{"compound": "TiN (100), bare", "system": "reaction Ru(tmm)(CO)3 → Ru(tmm)(CO)2* + CO* (Ru(tmm)(CO)3 = tricarbonyl(trimethylenemethane)ruthenium) at a full inhibitor layer of benzenethiol (bound by PhSH → C6H5S* + ½ H2; 2.8 per nm²), less one molecule per cell,, 1.78 nm² cell, gas at 10 Pa", "method": "transition-state theory on optB88-vdW//r2SCAN+rVV10", "remark": "not checked against measurements; a spectator ligand has slipped on or left its metal; an unconfirmed saddle; its electronic state is in doubt; with estimated vibrations", "Arrhenius activation energy Ea with the adsorbed state as initial state, T = 250 °C [eV]": 1.46, "log k (base 10, k in s⁻¹) for the surface reaction from the adsorbed state at 250 °C": -1.0, "base-10 logarithm of the per-site forward rate in s⁻¹ at 250 °C, assuming no reverse reaction": -5.1}
{"compound": "amorphous SiO2 with 4.1 OH per 100 Å² of surface", "system": "reaction O-H* + Hf(NO3)4 → O-Hf(NO3)3* + HNO3 at a full inhibitor layer of (dimethylamino)trimethylsilane (bound by SiMe3(NMe2) + H* → SiC3H9* + C2H7N; 2.8 per nm²), less one molecule per cell,, 1.45 nm² cell, gas at 10 Pa", "method": "transition-state theory on rev-vdW-DF2//r2SCAN+rVV10", "remark": "not checked against measurements; one patch of a glass that a learned potential made; the slab has a lower form; with estimated vibrations", "Arrhenius activation energy Ea with the adsorbed state as initial state, T = 250 °C [eV]": 0.35, "log k (base 10, k in s⁻¹) for the surface reaction from the adsorbed state at 250 °C": 9.7, "log10 kr (reverse reaction, kr in s⁻¹) at 250 °C": 12.5, "Arrhenius activation energy for desorption of the gaseous product at 250 °C [eV]": 0.66, "log10[k_des(product) (s⁻¹)] at 250 °C": 11.6, "base-10 logarithm of the reactive sticking coefficient, 250 °C": -4.1}
{"compound": "hydroxylated monoclinic ZrO2(-111), with 4.5 bridging OH per nm²", "system": "reaction Ru(tmm)(CO)3 → Ru(tmm)(CO)2* + CO (Ru(tmm)(CO)3 = tricarbonyl(trimethylenemethane)ruthenium) at a full inhibitor layer of (dimethylamino)trimethylsilane (bound by SiMe3(NMe2) + H* → SiC3H9* + C2H7N; 3.0 per nm²), 1.33 nm² cell, gas at 10 Pa", "method": "transition-state theory on rev-vdW-DF2//r2SCAN+rVV10", "remark": "not checked against measurements; from a constrained structure, not a true saddle; with estimated vibrations", "Arrhenius activation energy Ea with the adsorbed state as initial state, T = 250 °C [eV]": 4.21, "log k (base 10, k in s⁻¹) for the surface reaction from the adsorbed state at 250 °C": -27.7, "base-10 logarithm of the reactive sticking coefficient, 250 °C": -42.6}
{"compound": "amorphous Al2O3 with 7.2 OH per nm²", "system": "reaction O-H* + HfCl4 → O-HfCl3* + HCl, 1.11 nm² cell, gas at 10 Pa", "method": "transition-state theory on r2SCAN+rVV10", "remark": "this method missed its lab check on sticking probabilities; includes a surface proton's move; one patch of a glass that a learned potential made; other bonds change too; the saddle may be that of another motion; the slab has a lower form", "Arrhenius activation energy Ea with the adsorbed state as initial state, T = 250 °C [eV]": 0.85, "log10 of the attempt frequency for reaction from the adsorbed state in s⁻¹ at 250 °C": 14.3, "log k (base 10, k in s⁻¹) for the surface reaction from the adsorbed state at 250 °C": 6.2}